{"formula": "delafossite cuprous aluminate", "sg": "R-3m, No. 166", "xc": "r2SCAN", "net magnetic moment [μB/atom]": 0.00}
{"formula": "CrMnO6Y2", "sg": "P21/c, No. 14", "xc": "r2SCAN", "formation energy [eV/atom]": -3.12}